Calculated properties

[PBE0-D3(BJ) on r2SCAN+rVV10 geometries] hydrogenated amorphous silicon carbonitride (SiCN:H) with 39% H (modelled as Si36N22C28H54), reaction Si-N + CH3OH → Si-OCH3 + H-N of one molecule with one Si-N bond, at one 1.79 Å bond picked for a low product, with the attacked Si bonded to 4 N, and the leaving N to 3 Si at angles of 112° and 127° to the bond (remark: not checked against measurements; the glass is a bond-switching model): energy of the molecular precursor state relative to the gas-phase molecule plus the empty glass = -0.50 eV